Computed values

[SOGGA] Ti6MoCu (space group I4/mmm, #139), (100) surface, slab thickness = 6.4 Å: calculated band gap E_g = 0.00 eV
[r²SCAN+SOC] Ti2Ir2SiGe (space group P-6m2, #187): volume per atom = 14.6 Å³ per atom